| Formula | Symmetry | System | Method | Remark | IP [eV] |
|---|---|---|---|---|---|
| tetragonal In₂PBi | I4̄2d | (1 1 0) surface, 4.5 Å film | GGA-PBEsol | - | 4.84 |
| monoclinic HBiSe₂O₆ | Cc | ultrathin sheet, 2 layers | rVV10 | doubtful | 5.61 |
| B₂O₃-II | - | (0 1 0) surface, 6.9 Å film | GGA-PBEsol | - | 7.89 |
| monoclinic Al₂Te₅ | C2/m | ultrathin sheet, 3 layers | LDA | - | 4.99 |
| monoclinic In₃Al₂P₃Sb₂ | Cm | (0 1 0) surface, 6.3 Å film | HSE | - | 5.54 |
| monoclinic LiPoO₂Br | P2₁/m | (0 1 0) surface, 4.1 Å film | BEEF-vdW | - | 6.96 |
| orthorhombic BaCaGe | Pnma | (1 0 0) surface, 4.2 Å film | r²SCAN+SOC | - | 2.33 |
| K₂Li₂SnTe₄ | - | (110)-oriented slab, about 9 Å thick (on the ordered crystal's own axes), with S for the outermost Te | TM | - | 5.42 |
| Ag2SnSTe2 | Cmc21 | (100) surface, 6.6 Å film | r²SCAN | - | 5.49 |
| tetragonal Si₇C | I4̄2m | (1 0 0) surface, 5.2 Å film | LDA | - | 4.53 |
| ScTeI | - | S substituting for Te in a sheet, 1 in 12 | r²SCAN | doubtful | 5.56 |
| SrGaAlSe4 | P4/nbm | (101) surface, 4.8 Å film | r²SCAN+rVV10 | - | 5.80 |
| monoclinic In₅S₇ | C2/m | (1 1 0) surface, 7.2 Å film | r²SCAN | - | 5.25 |
| HgTl4S2 | P-1 | (100) surface, 7.8 Å film | r²SCAN | - | 4.56 |
| monoclinic NaSnF₂Cl | P2₁/m | (1 1 0) surface, 10.0 Å film | GGA-PBEsol | - | 5.98 |
| HfTiSSe3 | - | sheet | optPBE-vdW | - | 5.61 |
| rhombohedral Cs₅CuBi₂ | R3̄m | (112̄0) surface, 12.9 Å film | GGA-PBEsol | - | 2.13 |
| rhombohedral Cd₄HgSe₅ | R3m | (112̄0) surface, 8.6 Å film | MGGAC | - | 6.27 |
| rhombohedral HgBiAs | R3m | (112̄0) surface, 6.0 Å film | r²SCAN | - | 4.58 |
| SnGeSeTe | Cc | (010) surface, 4.2 Å film | r²SCAN | - | 4.85 |
| Cu2MoSe4 | I-42m | sheet, 4 layers | HSE12s | - | 5.97 |
| rhombohedral CdZn₄S₂Se₃ | R3m | (112̄0) surface, 7.9 Å film | mBEEF | - | 6.34 |
| orthorhombic Ga₅PSb₄ | Imm2 | (1 0 0) surface, 4.2 Å film | LDA | - | 5.19 |
| trigonal CsLiTiF₆ | P312 | (112̄0) surface, 10.6 Å film | MS-B86bl | - | 6.59 |
| monoclinic TeS₂ | C2 | ultrathin sheet, 1 layer | r²SCAN+D3(BJ) | - | 5.89 |
| Mg2C3 | C2/m | (010) surface, 7.0 Å film | LDA | - | 4.36 |
| trigonal Ga₂TeS | P3̄m1 | ultrathin sheet, 1 layer | rev-vdW-DF2 | doubtful | 4.97 |
| V2TiO5 | Cmcm | (001) surface, 14.6 Å film | HSE | - | 4.84 |
| rhombohedral Ga₅NP₃As | R3m | (112̄0) surface, 7.5 Å film | LDA | - | 5.44 |
| tetragonal Mg₃MnO₄ | I4/mmm | (1 0 0) surface, 4.3 Å film | HSE12 | not the ground state; doubtful: this k-mesh is coarse for a metal | 4.21 |
| monoclinic AgIn₂Te₃I | Cm | (0 1 0) surface, 6.7 Å film | GGA-PBEsol | - | 5.09 |
| rhombohedral MgMn₂F₆ | R3̄ | (0001) surface, 10.1 Å film | HSE12 | - | 8.46 |